Calculated properties

According to r2SCAN+rVV10, a surface N atom (bonded to 2 H, N and Al; donating 2 H bonds to N; level with the adsorbate-free surface's top heavy atom) beside reacted F2 (split into HF (with H from the slab, with no bond to the surface) and F (on Al)) on AlN(0001) with 75% NH2 and 25% NH3 on the top-layer Al sites (adsorbate coverage of 1.00 per nm²) (remark: the slab has an unscreened polarization field; other products may be lower) has a minimum bond distance r_min(N–H) of 1.04 Å, a largest bonded N–H distance of 1.06 Å, a nitrogen–nitrogen bond length of 1.45 Å, a d_N-Al of 1.98 Å and a shortest donated H···N hydrogen-bond length of 1.75 Å.
At the r2SCAN ΔSCF level, a Si atom (bonded to 3 O at 1.60 to 1.62 Å and 1 F at 1.61 Å; bonded to the added F; 2.9 Å into the amorphous SiO2 from the electrode's outer plane) at F on O's site (2.4 Å into the amorphous SiO2 from the electrode's outer plane) in a stack of amorphous SiO2 between Ru(0001) electrodes with 1.1 more O per nm² (remark: atoms' shifts narrowly missed their lab check; one small model of the interface; the shift's zero is unsure by a few tenths of an eV; the frozen core made Si's shifts 12% too large in test molecules) shows a Si 2p BE shift (reference: mean peak position in defect-free amorphous SiO2, 3–5.5 Å from the metal) of -0.36 eV.
At the r²SCAN level, an yttrium-on-germanium substitution in α-quartz germanium dioxide [P3_121] (lowest formation energy configuration for each q) (remark: not checked against measurements) shows a lowest diagonal component of the elastic dipole tensor in its principal axes, for charge state -1 and a Fermi level at the valence band edge (positive if it swells the crystal) of 2.1 eV, a middle of the three eigenvalues of the elastic dipole P, charge state q = -1, Fermi level pinned at the VBM, P > 0 for expansion of 4.7 eV and a most positive principal value of the elastic dipole tensor for charge state -1, Fermi level pinned at the VBM (positive for an expansive defect) of 8.6 eV.
According to optB88-vdW//rev-vdW-DF2, the reaction cyclo[C(C)CHCHCHCH]* + O* → cyclo[C(C)CCHCHCH]* + OH* on Rh(111) (remark: the same calculation in rev-vdW-DF2 missed its lab check) has an energy barrier measured from the isolated adsorbed reactants of 1.74 eV.
At the r²SCAN level, an O atom (bonded to 3 Ga; to 1 In and 3 Ga without the defect; 3.28 Å from the defect) at an O vacancy holding one H (charge -1; as H on metal; the missing O was bonded to 3 Ga; nearest metals Ga at 1.5 Å, Ga at 1.6 Å, Ga at 2.1 Å, Ga at 2.7 Å and Ga at 3.4 Å) in amorphous In-Ga-Zn-O (In:Ga:Zn = 1:4:1) (remark: such values missed their lab check; a learned potential made the glass; metals trap two of the electrons, and in HSE06 such forms are almost never as stable as charge +1) shows an electric quadrupole coupling constant C_Q of the O-17 nucleus of 3.28 MHz and a quadrupolar asymmetry of 0.47.
According to ωB97M-V//PBE0-D3(BJ), gaseous CoBr has an electronic ground-state spin multiplicity of 3.
At the r2SCAN+rVV10 level, rock-salt-structured MgO with Mg-site Be substitution (1 in 16 f.u.) ((001) film clamped to the lattice of TiN, space group Cm, pseudocubic axes a ≤ b) (remark: this method missed its lab check; r2SCAN+rVV10 missed a lab check of how strain shifts anatase's soft mode) shows an a-axis soft-mode frequency of 402 1/cm, a soft-mode wavenumber along b of 402 1/cm, a soft-mode wavenumber along c of 416 1/cm, a fractional soft-mode contribution to ε_ion along a of 0.20, a Δε_soft/ε_ion along b of 0.20 and a ratio of the soft-mode dielectric strength to the ionic permittivity along c of 0.12.
According to ωB97M-V/SMD//B3LYP-D4 with 12 explicit outer waters, the complexation reaction [Ag(CN)(H2O)] + CN⁻ → [Ag(CN)2]⁻ + H2O in water (ligand, in any protonation state: cyanide) (remark: this method missed its lab check; the method's mean absolute error on like measurements is 1.8 log units) has a log10 of the stability constant at 25 °C of 10.0 and a standard molar Gibbs energy of reaction at 25 °C of -57.0 kJ/mol.
At the ωB97X-D3(BJ) level, the gas-phase protolysis MnCp2 + N2H4 → Mn(NH2NH)Cp + CpH shows a new Mn–N bond length in the first product of 1.90 Å, a Mayer bond index for the Mn-N bond formed in the first product of 0.95, a Hirshfeld charge of Mn in the first product of 0.40 e, a newly formed H–C bond distance in product 2 of 1.11 Å and a BO_Mayer(H–C) of the new bond in product 2 of 0.92.
At the r²SCAN level, a Ga atom (with a share of the trapped electrons; neighbours O at 1.86, 1.95 and 1.96 Å; nearest metal Zn at 2.80 Å; 3.11 Å from the defect) at an O vacancy holding one H (charge -1; as H on metal; the missing O was bonded to 2 Ga and 1 Zn; nearest metals Ga at 1.9 Å, Zn at 2.5 Å, Ga at 2.9 Å, Ga at 3.1 Å and In at 3.6 Å) in InGaZnO4 (amorphous) (remark: such values missed their lab check; a learned potential made the glass; metals trap two of the electrons, and in HSE06 such forms are almost never as stable as charge +1; includes a lasting rearrangement of the glass; the sign means little, as η is near 1) shows a gallium-71 quadrupolar coupling C_Q of -13.9 MHz and a quadrupolar asymmetry of 0.97.
At the transition-state theory on ωB97M-V//r2SCAN+rVV10 level, bis(ethylcyclopentadienyl)ruthenium adsorbed on a full inhibitor layer of butyltrihydroxysilane (bound by Si(nBu)(OH)3 → SiC4H11O3* + H*; 2.8 per nm²) on methylated amorphous SiO2 (a model of SiOCH), with 2.8 Si-CH3 and 1.4 OH per nm² (1.45 nm² cell, gas at 10 Pa) (remark: not checked against measurements; one patch of a glass that a learned potential made; the slab may have a lower form; with estimated vibrations) shows a log10(equilibrium coverage) of the molecularly adsorbed species at 250 °C, as a fraction of sites and with reactions neglected of -6.5.
According to B3LYP-D4/C-PCM, the intermediate state in Si-N bond cleavage by OH⁻(aq) in SiBN represented by the cluster Si(NH2)3-NHBH2 (3 further explicit waters, etchant at 1 mol/L, associative path; at this point: adduct) has a length of the Si–N bond to the leaving group of 1.898 Å, a Si–O bond distance (new bond) of 1.828 Å and an entering group–reaction centre–leaving group bond angle of 175 deg.
At the r2SCAN-D4//ωB97X-D3(BJ) level, the gas-phase dissociative ionization e⁻ + Si(nPr)Cl3 → SiCl3⁺ + nPr + 2 e⁻ (remark: not checked against measurements) shows a thermochemical threshold E_th(0 K) of 11.50 eV.
At the ωB97M-V/SMD//B3LYP-D4 level, the aqueous cleavage of the Si-N bond of SiF3-NH2 (a cluster model of silicon nitride) by H3PO4 (3 further explicit waters, etchant at 1 mol/L, associative path) (remark: this method missed its lab check; the change with temperature is unreliable; another path, with a much lower barrier, may be taken instead; ωB97M-V's Si-N barriers are far below those from measured etch rates) shows a Δ‡G at 80 °C (greatest increase from the reactants or any preceding local minimum) of 67.2 kJ/mol, a log10(k_Eyring/s⁻¹) per bond at 80 °C with 1 mol/L etchant of 2.9, a Δ‡G at 160 °C (greatest increase from the reactants or any preceding local minimum) of 67.3 kJ/mol and a log10(k_Eyring/s⁻¹) per bond at 160 °C with 1 mol/L etchant of 4.8.
According to HSE06 on r2SCAN geometries, an O atom (bonded to 1 In, 1 Ga and 2 Zn; 2.81 Å from the defect) at an O vacancy (charge +2; the missing O was bonded to 1 In and 3 Zn; nearest metals Zn at 2.2 Å, In at 2.4 Å, Zn at 2.8 Å, Ga at 3.0 Å and Zn at 3.0 Å) in amorphous In-Ga-Zn-O (In:Ga:Zn = 1:3:6) (remark: such values missed their lab check; a learned potential made the glass) has an electric quadrupole coupling constant C_Q of the O-17 nucleus of -3.12 MHz.
At the RPBE level, interstitial C at the coincidence interface of B20 CoSi(001) with Ta-terminated WC-type TaN(0001) (area per solute 1.54 nm², supercell with 8:21 surface cells, rotation angle 0°, in-plane strains in TaN of -0.5% and -1.5%) (remark: not checked against measurements; an idealized interface, with no sites tried inside the TaN; the interface was relaxed in a higher electronic state) shows a segregation energy at the most stable site, relative to an interstitial site in bulk CoSi (negative = favourable) of -3.41 eV.